When the reaction H2O(g) → OH* + H* (dissociative adsorption) at the two atoms of one dimer (bare Si and bare Si) on otherwise Cl-terminated Si(001)-(2×1) (2.36 nm² cell) is calculated with r2SCAN+rVV10, the O-Si distance at the transition state (a bond that the reaction forms) is 1.79 Å, the H-Si distance at the transition state (a bond that the reaction forms) is 1.89 Å, the O-H distance at the transition state (a bond that the reaction breaks) is 1.24 Å and the lower bound on the transition state's imaginary frequency is 1298 cm-1.